Relaxed structures from a DFT study of interstitial H near the interface of amorphous SiO2 on β-Ga2O3(-201)

They can include metastable forms and reference structures, such as a clean host or a free molecule. Learned potentials proposed many of the starting structures, and made any amorphous part.

A periodic cell (Ga120HO312Si66, charge -1), relaxed in HSE06:
499
Lattice="10.9108 10.5813 0 -10.2616 10.5813 0 0 0 27.0751" pbc="T T T"
Ga -6.46 6.849 0.298
Ga 1.885 4.862 0.374
Ga 4.173 6.798 0.355
Ga -2.26 11.172 0.367
Ga 8.341 11.211 0.387
Ga -0.342 3.004 0.643
Ga 0.022 13.468 0.676
Ga 2.1 15.355 0.695
O -0.8 1.179 0.827
O -0.479 11.694 0.841
O 3.853 15.76 0.821
O -4.752 7.189 0.919
O -2.536 9.404 0.904
O 8.073 9.43 0.924
O 1.433 3.171 1.038
O 5.881 7.193 0.969
O 3.596 5.243 1.108
O -1.74 6.525 1.138
O 1.781 13.607 1.09
O -1.263 17.116 1.051
O 2.374 10.868 1.203
O -8.217 10.961 1.202
Ga -4.204 8.851 1.345
O 0.154 8.86 1.264
O 0.509 19.494 1.271
O -7.534 8.018 1.383
O 3.072 8.011 1.376
Ga 6.409 8.864 1.368
O -3.317 12.22 1.405
O 7.283 12.233 1.445
O -4.259 4.47 1.487
O -5.449 10.123 1.527
O 5.152 10.123 1.55
O -6.132 12.996 1.48
O 4.457 12.973 1.498
O -3.922 15.071 1.515
O 0.835 5.932 1.581
O -1.163 14.442 1.604
O 1.186 16.571 1.702
O -1.461 3.806 1.815
Ga -10.106 10.729 2.246
Ga 4.904 14.691 2.22
Ga -3.945 6.11 2.324
Ga -1.548 8.442 2.283
Ga 0.495 10.631 2.275
Ga -4.959 11.812 2.337
Ga -7.811 12.776 2.335
Ga -2.802 13.8 2.299
Ga -5.676 14.692 2.268
Ga -1.2 19.086 2.303
Ga -3.139 3.234 2.375
Ga 1.521 7.467 2.356
Ga -7.06 9.641 2.426
Ga 3.527 9.599 2.419
Ga 5.653 11.804 2.352
Ga 2.812 12.689 2.406
Ga -3.647 16.695 2.382
Ga 1.827 18.149 2.433
Ga -0.836 5.462 2.546
Ga -0.547 16.062 2.541
O -3.383 8.029 2.993
O 7.241 8.042 3.017
O 0.783 1.598 3.266
O -8.866 9.338 3.326
O 1.715 9.293 3.315
O -1.052 10.05 3.262
O 9.555 10.095 3.269
O 1.114 12.115 3.284
O -5.493 5.703 3.364
O -0.52 7.274 3.416
O -6.787 11.349 3.436
O 3.304 14.284 3.384
O -0.192 17.896 3.421
O 3.026 3.638 3.481
O -2.624 5.358 3.502
O 5.173 5.677 3.512
O 3.8 11.332 3.463
O -4.46 13.447 3.466
O 6.103 13.465 3.485
O -2.254 15.953 3.48
O -3.895 10.697 3.641
O 4.552 8.543 3.687
O -6.047 8.559 3.685
O 6.696 10.695 3.668
O -1.719 12.858 3.66
O 0.473 14.969 3.74
O -2.085 2.279 3.761
O 0.161 4.434 3.815
O 2.347 6.526 3.774
O 2.659 17.133 3.799
Ga -0.371 2.731 4.179
Ga 1.89 4.811 4.243
Ga -2.22 11.183 4.159
Ga 8.369 11.174 4.205
Ga -0.022 13.27 4.19
Ga 2.181 15.417 4.236
Ga -6.521 6.884 4.256
Ga 4.064 6.875 4.269
Ga -4.392 9.065 4.261
Ga 6.2 9.057 4.278
Ga -9.027 9.427 5.219
Ga 1.557 9.4 5.204
Ga -2.807 5.23 5.319
Ga -0.632 7.301 5.278
Ga -6.844 11.537 5.273
Ga 3.746 11.51 5.307
Ga -4.657 13.666 5.267
Ga 5.931 13.657 5.291
Ga -2.472 15.814 5.307
Ga -0.31 17.905 5.288
O 3.222 9.834 5.848
O -7.359 9.858 5.844
O -3.307 3.564 5.909
O -1.126 5.658 5.938
O 1.041 7.761 5.857
O -5.164 11.993 5.874
O 5.423 11.984 5.892
O -2.965 14.139 5.866
O -0.78 16.238 5.905
O 1.366 18.361 5.858
O -1.84 8.495 6.001
O 8.745 8.508 6.013
O -10.193 10.612 6.023
O 0.401 10.603 6.011
O -2.355 11.291 6.043
O -0.48 2.811 6.079
O 1.71 4.918 6.117
O -3.999 6.416 6.053
O 6.611 6.413 6.068
O -6.724 7.031 6.104
O 3.864 7.029 6.116
O -4.557 9.168 6.085
O 6.028 9.161 6.1
O 8.22 11.28 6.082
O -7.986 12.718 6.105
O 2.598 12.718 6.09
O -0.151 13.387 6.066
O -5.798 14.829 6.115
O 4.773 14.834 6.097
O 2.02 15.498 6.102
Ga -1.182 10.031 7.016
Ga 9.406 10.036 7.045
Ga 0.71 1.56 7.074
Ga -2.269 2.458 7.079
Ga 2.91 3.669 7.123
Ga -0.061 4.54 7.107
Ga -5.527 5.796 7.107
Ga 5.068 5.792 7.109
Ga 2.096 6.662 7.087
Ga -3.376 7.926 7.103
Ga 7.214 7.925 7.119
Ga -6.345 8.812 7.11
Ga 4.24 8.798 7.122
Ga -4.161 10.945 7.116
Ga 6.43 10.939 7.138
Ga 1.033 12.132 7.069
Ga -1.948 13.038 7.062
Ga 3.228 14.251 7.118
Ga 0.262 15.127 7.104
Ga 2.421 17.254 7.078
O -1.078 1.218 8.092
O 3.291 5.418 8.134
O 0.55 6.081 8.136
O -5.139 7.56 8.098
O 5.452 7.553 8.107
O -7.895 8.209 8.102
O 2.688 8.202 8.111
O -2.966 9.682 8.076
O 7.618 9.672 8.098
O -5.725 10.362 8.116
O 4.856 10.357 8.121
O -0.754 11.801 8.077
O 3.606 16.001 8.122
O 0.877 16.667 8.127
O 1.112 3.316 8.166
O -1.623 3.945 8.183
O -3.476 12.461 8.16
O 7.108 12.457 8.181
O 1.436 13.899 8.156
O -1.299 14.53 8.162
O -4.487 4.729 8.339
O -2.338 6.824 8.314
O -0.174 8.957 8.256
O -8.559 11.075 8.335
O 2.027 11.073 8.328
O -4.151 15.307 8.339
O -2 17.402 8.316
O 0.156 19.537 8.267
O -6.333 13.201 8.397
O 4.25 13.2 8.389
Ga -0.639 7.277 8.82
Ga 1.517 9.392 8.85
Ga -0.306 17.859 8.831
Ga -2.801 5.147 8.902
Ga -9.063 9.395 8.857
Ga -2.469 15.728 8.905
Ga -6.88 11.531 8.967
Ga 3.704 11.53 8.968
Ga -4.649 13.647 8.963
Ga 5.932 13.648 8.966
Ga -1.231 1.339 9.926
Ga -3.155 9.824 9.938
Ga -0.904 11.919 9.914
Ga 0.957 3.425 10.032
Ga 3.138 5.522 9.978
Ga -5.312 7.676 9.951
Ga 5.276 7.668 9.961
Ga 7.433 9.818 9.958
Ga 1.285 14.007 10.026
Ga 3.459 16.108 9.97
O -3.595 8.102 10.414
O 6.993 8.095 10.422
O -1.437 10.256 10.409
O 9.152 10.255 10.42
O -5.766 5.978 10.477
O 4.824 5.972 10.487
O 0.411 1.778 10.592
O 2.63 3.882 10.624
O 0.738 12.358 10.579
O 2.957 14.466 10.615
O -0.756 7.306 10.68
O -6.395 8.917 10.689
O 4.197 8.913 10.696
O 1.323 9.415 10.688
O -0.429 17.887 10.688
O 1.647 19.996 10.695
O -2.917 5.201 10.782
O 2.045 6.765 10.779
O -4.278 10.946 10.819
O 6.308 10.942 10.833
O -7.113 11.724 10.786
O 3.474 11.726 10.785
O -4.627 13.822 10.823
O 5.951 13.821 10.825
O -2.585 15.782 10.784
O 2.365 17.349 10.773
O -0.217 4.576 10.939
O 0.112 15.157 10.934
O -1.937 12.873 11.253
O 8.645 12.872 11.261
Ga -2.603 7.038 11.598
Ga -0.36 9.17 11.595
Ga -2.277 17.615 11.607
Ga -0.034 19.751 11.605
Ga 0.504 6.184 11.684
Ga -7.882 8.37 11.741
Ga 2.704 8.368 11.742
Ga 0.831 16.765 11.687
Ga -4.519 15.501 11.807
Ga 6.065 15.507 11.796
Ga -5.921 10.453 11.946
Ga -8.77 11.28 11.901
Ga 1.817 11.28 11.895
Ga -1.809 4.14 11.977
Ga 4.668 10.45 11.954
Ga -3.841 12.422 11.967
Ga 6.745 12.425 11.976
Ga -6.722 13.377 12.01
Ga 3.868 13.378 12.006
Ga -1.48 14.719 11.974
O -1.931 8.644 12.458
O 8.655 8.643 12.464
O -4.214 6.474 12.63
O 6.374 6.47 12.638
O 0.123 10.75 12.629
O 10.709 10.75 12.639
O -7.644 10.004 12.684
O 2.94 10.004 12.682
O 4.198 4.415 12.835
O 0.691 7.856 12.83
O -5.501 12.168 12.775
O 5.083 12.169 12.779
O 4.525 14.998 12.828
O 1.016 18.437 12.836
O 1.929 2.306 12.929
O -1.626 5.947 12.943
Ga -1.136 11.991 12.892
Ga 9.449 11.992 12.9
O 2.252 12.89 12.921
O -1.298 16.525 12.947
O 1.418 5.162 13.021
O -6.935 7.284 13.011
O 3.652 7.285 13.02
O 1.745 15.743 13.021
O -4.889 9.376 13.177
O 5.698 9.374 13.188
O -3.295 14.266 13.17
O 7.295 14.263 13.17
O -0.9 3.1 13.338
O -2.774 11.326 13.327
O 7.813 11.325 13.338
O -0.574 13.681 13.335
Ga -3.11 9.515 13.512
Ga 7.477 9.514 13.522
Ga 3.095 5.679 13.58
Ga 3.424 16.261 13.578
Ga 0.84 3.539 13.726
Ga -5.2 7.64 13.715
Ga 5.388 7.637 13.723
Ga 1.165 14.12 13.726
Si -2.193 6.576 14.406
Si -1.866 17.152 14.411
O -3.21 7.857 14.516
Si 0.537 7.882 14.458
O 7.382 7.854 14.523
Si 0.862 18.461 14.464
Si -3.616 3.869 14.82
Si -3.296 14.45 14.821
O 0.837 9.383 14.94
O 1.153 19.963 14.948
O -0.829 7.221 15.035
O -0.5 17.793 15.042
O 1.642 6.867 15.068
O 1.972 17.451 15.072
O -2.813 5.258 15.154
O -2.488 15.835 15.157
O 0.743 4.184 15.439
O -5.758 7.252 15.403
O 4.84 7.251 15.415
O 1.068 14.768 15.439
O -2.633 13.133 15.514
O 7.961 13.139 15.522
O 5.805 14.55 15.491
O -4.783 14.556 15.499
O -1.024 10.982 15.625
O 9.56 10.984 15.649
O 3.46 15.741 15.637
O 3.129 5.166 15.652
Si 1.486 5.498 15.943
Si 1.821 16.077 15.941
Si -10.12 10.446 16.099
Si 0.467 10.447 16.088
O 1.131 1.146 16.288
O 1.454 11.73 16.287
Si 4.165 4.108 16.41
Si -2.183 11.855 16.385
Si 8.404 11.866 16.403
O -7.046 13.389 16.444
O 3.537 13.387 16.437
Si 4.492 14.683 16.4
Si -5.741 8.04 16.763
Si 4.857 8.045 16.772
O -6.69 9.378 16.839
O 3.904 9.381 16.84
O -3.429 10.941 16.884
O 7.155 10.958 16.907
O -4.219 8.491 17.154
O 6.376 8.505 17.164
Si -8.169 12.591 17.294
Si 2.419 12.59 17.293
O 0.904 5.928 17.36
O 0.5 9.563 17.425
O 1.268 16.5 17.372
O 0.83 20.142 17.437
O -1.395 12.318 17.705
O 9.186 12.336 17.724
O 4.483 4.595 17.927
O 4.811 15.169 17.916
O -6.348 7.15 17.993
O 4.249 7.16 18.006
Si -3.856 9.809 18
Si 6.731 9.821 18.018
O -2.564 4.157 18.232
O -7.267 11.637 18.207
O 3.323 11.638 18.204
O -2.22 14.73 18.184
O 1.256 2.941 18.325
Si -6.794 10.117 18.288
Si 3.792 10.117 18.289
O 1.59 13.519 18.334
Si 0.147 6.272 18.749
O -1.474 6.419 18.732
O -1.124 16.992 18.702
Si 4.866 5.921 18.818
O -5.242 10.149 18.822
O 5.339 10.151 18.836
Si 5.168 16.495 18.817
O -3.796 16.729 18.823
Si 0.496 16.845 18.752
Si -2.19 2.739 18.894
O -4.146 6.147 18.874
Si 0.979 9.21 18.925
Si -1.858 13.317 18.862
Si 1.309 19.788 18.936
O -2.612 9.552 19.012
O 7.97 9.568 19.039
O -8.014 9.444 19.141
O 2.566 9.446 19.134
Si -2.378 16.051 19.108
Si -2.722 5.477 19.157
O 0.731 7.662 19.27
O 1.066 18.238 19.281
O -3.217 12.776 19.566
O 7.365 12.77 19.598
Si 0.589 3.452 19.72
O 0.527 5.064 19.73
Si 0.912 14.024 19.726
O 0.861 15.637 19.74
O -0.049 10.099 19.819
O -0.588 13.431 19.843
O 0.28 20.677 19.83
O -0.908 2.854 19.863
O 4.307 5.895 20.334
Si -1.594 9.804 20.256
Si 8.996 9.816 20.277
O 4.561 16.457 20.313
O -2.376 15.56 20.646
O -2.709 4.992 20.699
O 1.38 3.066 21.044
O -2.152 11.042 21.106
O 8.454 11.062 21.132
Si -3.323 12.134 21.06
Si 7.259 12.132 21.094
O 1.666 13.618 21.069
O -1.502 8.558 21.282
O -4.764 11.45 21.302
O 5.838 11.406 21.345
O -1.175 19.148 21.301
O 3.329 10.234 21.716
O -7.261 10.281 21.715
Si 4.391 5.58 21.942
Si 4.65 16.171 21.925
Si -2.964 14.929 22.024
Si -3.335 4.367 22.068
O -6.732 12.89 22.11
O 3.848 12.85 22.074
O -2.935 13.313 22.083
O 7.598 13.329 22.114
Si -6.136 11.413 22.157
Si 4.444 11.373 22.167
O -4.529 15.291 22.164
O 6.01 15.33 22.165
Si 2.323 3.341 22.32
O 3.023 4.795 22.322
Si 2.643 13.876 22.322
O 3.315 15.339 22.326
O 0.874 8.763 22.495
O 1.206 19.388 22.505
Si -0.77 8.635 22.735
Si 2.153 9.744 22.79
Si -8.439 9.807 22.792
Si -0.434 19.232 22.75
O 4.523 6.848 22.937
O -6.217 6.892 22.888
O 1.497 11.14 23.23
O -9.1 11.204 23.215
O -1.988 15.484 23.171
O -2.385 4.905 23.25
O -1.261 7.306 23.51
O -1.316 9.968 23.492
O 9.256 9.967 23.51
O -0.886 17.89 23.531
O 1.458 3.099 23.687
O 4.768 11.131 23.73
O -5.758 11.155 23.703
O 1.825 13.616 23.719
O -3.922 6.779 23.944
O 3.025 9.161 24.011
O -7.573 9.252 24.029
Si -2.409 6.295 24.09
Si -1.955 16.799 24.112
O 6.788 6.691 24.198
Si 0.894 1.726 24.346
Si -5.424 7.23 24.302
Si 5.267 7.185 24.374
Si 1.247 12.24 24.364
O -5.122 8.805 24.607
O 5.526 8.785 24.554
Si -6.227 9.945 24.646
Si 4.362 9.866 24.635
O -0.682 1.587 24.679
O -0.335 12.155 24.692
Si -1.272 10.809 24.874
Si 9.314 10.817 24.886
O -6.248 6.682 25.562
O 4.42 6.685 25.628
O -2.581 11.309 25.643
O -1.521 16.389 25.593
O -2.207 6.084 25.655
O 8.005 11.298 25.665
O 1.979 11.885 25.774
O -8.617 11.985 25.754
O -0.667 9.713 25.913
O 9.942 9.713 25.912
H 2.096 5.244 25.979
O 4.046 10.356 26.141
O -6.522 10.504 26.131
O 0.028 7.188 26.318
O 1.756 9.258 26.331
O -8.777 9.37 26.345
O 0.564 17.82 26.309
O -0.398 4.546 26.646
Si 0.297 8.714 26.69
Si 2.538 10.634 26.659
Si -8.03 10.768 26.656
O 0.461 15.222 26.721
Si 0.698 19.367 26.702
Si -1.05 6.024 26.772
Si -0.459 16.623 26.767
